Calculated properties

- a Ge dangling bond (backed by two Si and one Ge) near the interface of SiO2 on relaxed Si0.25Ge0.75(001), 1.4 Å into the Si0.25Ge0.75 from interface 1, total charge +1, reaction: Ge-H + H in a bond of the channel → bare Ge + H2: HSE06 hybrid DFT (remark: one path at one site in one model; the reactants have a lower arrangement; this method missed its lab check) initial state energy (EIS) with respect to the isolated neutral DB, gaseous H₂ and a hole at the Si₀.₂₅Ge₀.₇₅ valence band edge 0.28 eV